{"formula": "InSbSe3", "case": "neutral Sb on the In site in a sheet, simulation box of 35 atoms", "xc": "DFT-r2SCAN", "remark": "doubtful", "ionization potential (IP) [eV]": 5.49}
{"formula": "intermetallic Fe2Ir5Ni2(110) slab", "sg": "No. 12", "case": "slab thickness = 10.6 Å", "xc": "DFT (LDA)", "remark": "not the ground state", "work function φ [eV]": 5.29}
{"formula": "intermetallic AgCuAl", "sg": "No. 11", "xc": "DFT-PBEsol", "average volume per atom [Å³ per atom]": 14.2}
{"formula": "cadmium indium aluminum nitride CdIn5Al6N12", "sg": "No. 25", "case": "dopants far apart", "xc": "DFT-HSE06", "remark": "doubtful: the run may have ended in a false, metastable or unconverged electronic or spin state", "calculated width of the largest electronic gap close to EF [eV]": 1.288, "calculated electronic gap between occupied and empty levels [eV]": 0.327}